{"compound": "Ni at the Σ19 symmetric tilt GB with boundary plane (116) and tilt axis [1-10] in bcc Mo", "system": "substituted for Mo, areal solute concentration 3.27 atoms/nm²", "method": "r²SCAN + Landauer transport", "remark": "this method missed its lab check on pure metals' clean boundaries; may not be converged", "specific resistance added to the clean boundary's [fΩ m²]": -0.104, "specific resistance [fΩ m²]": 0.747, "mean electron reflection probability [%]": 48.0, "Landauer conductance per area [×10¹⁵ S/m²]": 0.6433}